With DFT-r2SCAN, we obtain for TlLiCs2Cl6 [Fm-3m] (+1% biaxial strain in the (001) plane) an E(ε) − E(0) of 0.600 meV per atom and a mean in-plane normal stress in the tension-positive convention of 0.327 GPa.

With MACE-MPA-0 (machine-learned potential), we obtain for Sc6YInO12 [R-3] a compression modulus of 160 GPa.

With DFT-PBEsol, we obtain for L12 trititanium aluminide (remark: doubtful) a mean carrier speed at the Fermi energy of 1.761 10⁵ m/s.

With RS-DDH, we obtain for copper zinc silicon sulfide (Cu2ZnSiS4) [Pmn2_1] (+0.75% uniaxial strain along [001]) a calculated energy gap of 2.66 eV. When unstrained Cu2ZnSiS4 (orthorhombic wurtz-stannite, Pmn21) is measured, the optical gap is 3.25 eV (optical band edge).

Calculations on IrSrRbH6 [F-43m] with SevenNet-l3i5 (machine-learned potential) yield a volume of 13.8 Å³/atom.

With rev-vdW-DF2, we obtain for Zn2MgBa [Amm2] (remark: doubtful: it includes the strain energy of another functional's geometry) an enthalpy of formation of -0.14 eV atom⁻¹.

Calculations on AgSrBa2 [P4/mmm] with PET-MAD-S 1.6 (machine-learned potential) yield a Hill shear modulus of 8.79 GPa, an aggregate Young's modulus Y (VRH) of 21.89 GPa, an elastic stiffness coefficient c11 of 30.95 GPa, an elastic stiffness coefficient c12 of 3.58 GPa, an elastic stiffness coefficient c13 of 8.00 GPa and an elastic stiffness coefficient c33 of 27.87 GPa.

Calculations on TaW [Cmmm] with LDA (VWN) yield an electronic density of states near the Fermi level (within about 0.2 eV) of 0.734 states/eV per atom, a mean carrier speed at the Fermi energy of 6.648 10⁵ m/s, a ħω_p (directional average) of 7.873 eV and a (ρλ)_avg over directions of 6.454 10⁻¹⁶ Ω m².

Calculations on ScCsSe2 [C2/c] with DFT-r2SCAN yield a calculated lowest direct band-gap energy E_dir of 2.481 eV.

Calculations on C5Ge2Si3 [Imm2] with SG4 yield an electronic density of states near the Fermi level (within about 0.2 eV) of 0.307 states/eV per atom.

Calculations on SnCdCuAgTe4 [I-4] with DFT-PBEsol yield a volume of 31.1 Å³/atom.

Calculations on rock-salt scandium monoselenide (+1.5% biaxial strain in the (110) plane, other dimensions held) with DFT-HSE06 yield a frequency of the lowest Γ-point optical mode (negative values denote imaginary frequencies) of 223.8 1/cm.

Calculations on Pd2NiSn [Fm-3m] with MACE-MPA-0 (machine-learned potential) (remark: without LO-TO splitting) yield an ω_max(Γ) of 176 1/cm.

Calculations on Rb2PdSe2 [Immm] with DFT-HSE06 yield a volume of 29.8 Å³/atom.

Calculations on CuGa3As2Te2 [P-4m2] (-0.5% biaxial strain in the (110) plane) with DFT-PBEsol yield an E(ε) − E(0) of 0.313 meV per atom and a mean in-plane normal stress in the tension-positive convention of -0.420 GPa.

With HSE06+D3(BJ), we obtain for Hf2Se3Te [P3m1] (-0.75% uniaxial strain along [1-100]) a volume of 24.7 Å³/atom.